DFT results

optB88-vdW run on ε-FeSi (P213), Li atom occupying a Si lattice site (LiSi), 1/16 substitution (remark: doubtful: the moment doesn't fit the electron count, so bands are partly filled on this k-mesh) finished: calculated gap between filled and empty levels = 0.000 eV
BEEF-vdW run on TiSi2-type RuAl2 finished: calculated gap between filled and empty levels = 0.076 eV
PBEsol run on MgCd5Te6 (P-4m2), neutral Cd vacancy (VCd) (site 2 of 3), simulation box of 24 atoms finished: calculated gap between filled and empty levels = 0.000 eV
HSE06+D3(BJ) run on Sb4Te3 (R-3m) finished: calculated gap between filled and empty levels = 0.090 eV